With derived from HSE06, and from the study of self-trapping (r2SCAN, with the carrier's self-interaction removed), with any spin-orbit correction, we obtain for LiSc12N6H11F30 in P1, #1 a theoretical E_g (incl. any SOC shift) − STH level depth of 1.80 eV.
With derived from HSE06, and from the study of self-trapping (r2SCAN+rVV10, with the carrier's self-interaction removed), with any spin-orbit correction, we obtain for NaTeOF5 in P-1, #2 a theoretical E_g (incl. any SOC shift) − STH level depth of 1.45 eV.
With derived from HSE06, and from the study of self-trapping (r2SCAN, with the carrier's self-interaction removed), with any spin-orbit correction, we obtain for Mo4TaBa5O9F21 in P1, #1 a theoretical E_g (incl. any SOC shift) − STH level depth of 1.69 eV.
With derived from HSE06, and from the study of self-trapping (r2SCAN, with the carrier's self-interaction removed), with any spin-orbit correction, we obtain for Ca16Hf15TeO48 in P1 a theoretical E_g (incl. any SOC shift) − STH level depth of 2.79 eV.
Calculations on K8Zn4Ge4O17 in P21, #4 with derived from HSE06, and from the study of self-trapping (r2SCAN, with the carrier's self-interaction removed), with any spin-orbit correction yield a theoretical E_g (incl. any SOC shift) − STH level depth of 1.63 eV.
With derived from HSE06, and from the study of self-trapping (r2SCAN+rVV10, with the carrier's self-interaction removed), with any spin-orbit correction, we obtain for KNaH4N6O18 in P1, #1 a theoretical E_g (incl. any SOC shift) − STH level depth of 2.03 eV.
Calculations on β-Ga2O3 with derived from HSE06, and from the study of self-trapping (r2SCAN, with the carrier's self-interaction removed), with any spin-orbit correction yield a theoretical E_g (incl. any SOC shift) − STH level depth of 2.34 eV.
Calculations on Mg2Ti3O8 in P4332 with derived from HSE06, and from the study of self-trapping (r2SCAN, with the carrier's self-interaction removed), with any spin-orbit correction yield a theoretical E_g (incl. any SOC shift) − STH level depth of 3.12 eV.
Calculations on SiTeS in P21/c, #14 with derived from HSE06, and from the study of self-trapping (r2SCAN+rVV10, with the carrier's self-interaction removed), with any spin-orbit correction yield a theoretical E_g (incl. any SOC shift) − STH level depth of 1.92 eV.
Calculations on Al3LiNa6Ge2O12 in Pc, #7 with derived from HSE06, and from the study of self-trapping (r2SCAN, with the carrier's self-interaction removed), with any spin-orbit correction yield a theoretical E_g (incl. any SOC shift) − STH level depth of 2.61 eV.
With derived from HSE06, and from the study of self-trapping (r2SCAN+rVV10, with the carrier's self-interaction removed), with any spin-orbit correction, we obtain for N3H12NaSn4F12 in P1, #1 a theoretical E_g (incl. any SOC shift) − STH level depth of 1.84 eV.
With derived from HSE06, and from the study of self-trapping (r2SCAN, with the carrier's self-interaction removed), with any spin-orbit correction, we obtain for AlInCl4 in P212121, #19 a theoretical E_g (incl. any SOC shift) − STH level depth of 1.90 eV.
Calculations on Na2GeO3 in Cmc21 with derived from HSE06, and from the study of self-trapping (r2SCAN+rVV10, with the carrier's self-interaction removed), with any spin-orbit correction yield a theoretical E_g (incl. any SOC shift) − STH level depth of 3.04 eV.
With derived from HSE06, and from the study of self-trapping (r2SCAN, with the carrier's self-interaction removed), with any spin-orbit correction, we obtain for AlCuF4 in P21/c, #14 a theoretical E_g (incl. any SOC shift) − STH level depth of 1.41 eV.
Calculations on Sc3CH3F8 in Cm, #8 with derived from HSE06, and from the study of self-trapping (r2SCAN, with the carrier's self-interaction removed), with any spin-orbit correction yield a theoretical E_g (incl. any SOC shift) − STH level depth of 1.92 eV.
With derived from HSE06, and from the study of self-trapping (r2SCAN, with the carrier's self-interaction removed), with any spin-orbit correction, we obtain for ZnBe2H6 in Ibam, #72 a theoretical E_g (incl. any SOC shift) − STH level depth of 2.53 eV.